Relaxed structures from a DFT study of one H atom on free-standing graphene with a divacancy

They can include metastable forms, forms that only their symmetry keeps from distorting, and reference structures, such as a clean host or a free molecule. Many lattices were held, and may come from another functional. Learned potentials proposed many of the starting structures, and made any amorphous part.

A sheet (70 C and 1 H atoms), relaxed in r2SCAN+rVV10:
71
Lattice="14.7365 0 0 -7.3683 12.7622 0 0 0 14" pbc="T T F"
C 12.991 0.009 6.299
C 1.798 0.06 6.3
C 4.299 0.306 6.292
C 6.75 0.349 6.281
C 9.2 0.386 6.279
C 11.648 0.452 6.289
C 1.704 1.508 6.318
C 13.859 1.507 6.309
C 4.239 1.715 6.296
C 6.703 1.774 6.292
C 9.141 1.804 6.295
C 11.538 1.846 6.301
C 0.435 2.199 6.312
C 2.961 2.337 6.309
C 12.798 2.449 6.311
C 5.468 2.467 6.298
C 7.919 2.508 6.302
C 10.346 2.537 6.305
C 0.53 3.713 6.309
C 3.002 3.794 6.304
C -1.886 3.86 6.317
C 5.477 3.893 6.308
C 7.927 3.933 6.323
C 10.375 3.947 6.324
C -0.638 4.521 6.312
C 1.778 4.489 6.303
C 4.241 4.575 6.304
C 6.706 4.641 6.323
C 11.631 4.604 6.326
C 9.16 4.658 6.338
C -3.074 6.015 6.337
C -0.601 5.959 6.308
C 1.833 5.954 6.293
C 4.288 6.028 6.301
C 6.732 6.077 6.337
C -1.817 6.689 6.323
C 0.627 6.685 6.294
C 3.07 6.73 6.289
C 5.525 6.801 6.315
C -1.789 8.104 6.323
C 0.657 8.121 6.284
C 3.117 8.186 6.277
C 5.576 8.264 6.306
C -0.563 8.828 6.294
C 1.887 8.868 6.271
C 4.36 8.973 6.28
C 6.815 9.041 6.35
C -2.976 10.221 6.339
C -0.554 10.256 6.282
C 1.899 10.297 6.265
C 4.401 10.431 6.271
C -1.774 10.957 6.294
C 0.661 10.99 6.269
C 3.125 11.048 6.264
C 5.677 11.266 6.295
C -4.27 12.319 6.314
C -1.825 12.376 6.288
C 0.621 12.413 6.273
C 3.079 12.461 6.275
C 9.186 6.073 6.365
C 10.441 6.743 6.361
C 7.964 6.809 6.373
C -4.262 8.157 6.385
C 7.999 8.234 6.409
C -3.01 8.818 6.356
C 9.259 8.899 6.446
C 6.871 10.519 6.351
C -4.181 10.913 6.384
C -5.406 10.297 6.505
C 8.218 11.264 6.667
H -6.605 11.527 7.736

A sheet (70 C and 1 H atoms, net moment 1 μB), relaxed in r2SCAN+rVV10:
71
Lattice="14.7365 0 0 -7.3683 12.7622 0 0 0 14" pbc="T T F"
C 1.769 0.019 5.906
C 4.293 0.301 5.912
C 6.748 0.348 5.913
C 9.194 0.386 5.914
C 11.638 0.451 5.912
C -0.869 1.542 5.907
C 1.691 1.477 5.9
C 4.236 1.711 5.907
C 6.704 1.772 5.912
C 9.14 1.801 5.915
C 11.539 1.845 5.915
C 0.433 2.203 5.9
C 2.954 2.322 5.902
C 5.465 2.464 5.908
C 7.918 2.503 5.913
C 10.346 2.534 5.916
C 12.796 2.457 5.913
C 0.533 3.72 5.902
C 2.999 3.787 5.9
C -1.887 3.869 5.913
C 5.476 3.889 5.905
C 7.928 3.93 5.912
C 10.378 3.945 5.915
C -0.638 4.524 5.907
C 1.778 4.492 5.9
C 4.239 4.57 5.902
C 6.707 4.635 5.908
C 11.631 4.606 5.914
C 9.159 4.653 5.913
C -3.074 6.019 5.913
C -0.6 5.965 5.908
C 1.837 5.957 5.902
C 4.291 6.03 5.901
C 6.738 6.074 5.906
C 9.185 6.07 5.912
C -1.819 6.692 5.912
C 0.628 6.688 5.905
C 3.075 6.732 5.901
C 10.44 6.743 5.913
C 5.529 6.805 5.902
C 7.966 6.796 5.908
C -1.793 8.109 5.913
C 0.66 8.126 5.907
C -4.264 8.156 5.914
C 3.127 8.192 5.902
C 8.004 8.237 5.907
C 5.588 8.27 5.901
C -3.011 8.816 5.915
C -0.561 8.831 5.911
C 1.89 8.873 5.905
C 9.253 8.892 5.912
C 4.367 8.975 5.901
C 6.834 9.042 5.902
C -2.98 10.228 5.915
C -5.43 10.305 5.912
C -0.551 10.259 5.913
C 1.901 10.297 5.908
C 4.412 10.44 5.902
C 6.934 10.558 5.9
C -4.173 10.917 5.915
C -1.773 10.961 5.915
C 0.663 10.99 5.912
C 3.131 11.051 5.907
C 8.236 11.219 5.906
C 5.675 11.285 5.9
C -4.271 12.311 5.912
C -1.828 12.376 5.914
C 0.618 12.414 5.913
C 3.073 12.46 5.912
C 5.597 12.742 5.906
H 14.708 0.035 8.1

A sheet (70 C and 1 H atoms, net moment 1 μB), relaxed in r2SCAN+rVV10:
71
Lattice="14.7365 0 0 -7.3683 12.7622 0 0 0 14" pbc="T T F"
C 1.912 0.348 7.004
C 4.319 0.346 7
C 6.763 0.353 6.999
C 9.21 0.368 6.997
C 11.668 0.403 6.997
C -0.758 1.625 6.997
C 1.827 1.716 7
C 4.286 1.762 6.999
C 6.74 1.773 6.998
C 9.179 1.781 6.997
C 11.597 1.808 6.997
C 0.513 2.329 6.998
C 12.851 2.449 6.997
C 3.051 2.461 6.998
C 5.512 2.482 6.998
C 7.958 2.487 6.997
C 10.397 2.501 6.997
C 0.561 3.803 6.997
C -1.861 3.873 6.997
C 3.051 3.878 6.997
C 5.508 3.897 6.997
C 7.96 3.907 6.997
C 10.412 3.915 6.997
C -0.631 4.564 6.997
C 1.805 4.554 6.997
C 4.276 4.602 6.996
C 6.737 4.613 6.997
C 9.19 4.619 6.997
C 11.652 4.595 6.997
C -3.071 6.011 6.997
C -0.613 5.998 6.997
C 1.83 5.992 6.996
C 4.287 6.027 6.996
C 6.743 6.035 6.996
C 9.199 6.031 6.997
C -1.836 6.714 6.997
C 0.611 6.714 6.997
C 3.065 6.734 6.996
C 5.516 6.749 6.996
C 7.971 6.74 6.996
C 10.442 6.72 6.997
C -4.281 8.133 6.998
C -1.829 8.135 6.998
C 0.625 8.143 6.997
C 3.09 8.175 6.996
C 5.529 8.172 6.996
C 7.982 8.161 6.996
C -3.054 8.842 6.998
C -0.598 8.85 6.998
C 9.229 8.835 6.997
C 1.855 8.87 6.997
C 4.322 8.915 6.996
C 6.756 8.878 6.996
C -5.489 10.252 6.997
C -3.05 10.267 7
C -0.595 10.273 6.998
C 1.863 10.288 6.997
C 6.781 10.319 6.995
C 4.349 10.368 6.996
C 8.022 10.861 6.994
C -4.262 10.97 7
C -1.819 10.981 7
C 0.631 10.989 6.998
C 3.095 11.02 6.997
C 5.599 11.152 6.996
C -4.268 12.395 7.002
C -1.824 12.398 7
C 0.621 12.41 6.998
C 3.079 12.431 6.997
H -6.398 12.548 7.006
C 5.579 12.603 6.996

A sheet (70 C and 1 H atoms, net moment 1 μB), relaxed in r2SCAN+rVV10:
71
Lattice="14.7365 0 0 -7.3683 12.7622 0 0 0 14" pbc="T T F"
C 1.969 0.377 6.796
C 1.817 1.724 6.831
C 4.328 0.349 6.872
C 6.767 0.358 6.883
C 9.213 0.373 6.885
C 11.67 0.408 6.892
C -0.762 1.623 6.878
C 4.288 1.766 6.859
C 6.742 1.778 6.874
C 9.18 1.786 6.881
C 11.597 1.813 6.886
C 0.505 2.331 6.856
C 3.053 2.468 6.854
C 5.513 2.487 6.866
C 7.959 2.493 6.877
C 10.397 2.507 6.882
C 12.849 2.454 6.884
C 0.56 3.807 6.868
C -1.861 3.877 6.882
C 3.052 3.884 6.863
C 5.51 3.903 6.867
C 7.961 3.914 6.877
C 10.412 3.921 6.883
C -0.631 4.569 6.88
C 1.805 4.558 6.867
C 4.279 4.609 6.868
C 6.738 4.62 6.874
C 9.19 4.626 6.883
C 11.652 4.601 6.885
C -3.071 6.018 6.893
C -0.612 6.002 6.886
C 1.831 5.997 6.875
C 4.29 6.034 6.873
C 6.745 6.042 6.882
C 9.2 6.038 6.893
C -1.836 6.719 6.896
C 0.612 6.718 6.884
C 3.067 6.739 6.877
C 7.973 6.747 6.898
C 10.441 6.728 6.899
C 5.519 6.758 6.879
C -4.284 8.142 6.919
C -1.828 8.139 6.906
C 0.627 8.147 6.889
C 3.093 8.18 6.886
C 5.534 8.182 6.889
C 7.983 8.169 6.923
C -3.053 8.845 6.923
C 9.226 8.848 6.944
C -0.597 8.853 6.898
C 1.858 8.875 6.888
C 4.326 8.922 6.894
C 6.762 8.892 6.916
C -3.05 10.268 6.922
C -0.593 10.277 6.894
C 1.866 10.293 6.888
C 4.354 10.375 6.903
C -4.265 10.965 6.939
C -1.818 10.984 6.898
C 0.633 10.994 6.888
C 3.099 11.026 6.892
C 5.608 11.155 6.93
C -4.258 12.385 6.868
C -1.819 12.401 6.888
C 0.625 12.414 6.885
C 3.082 12.436 6.891
C 5.582 12.609 6.903
C -5.502 10.261 6.999
C 6.795 10.324 6.974
C 8.022 10.932 7.083
H -6.705 12.018 7.204
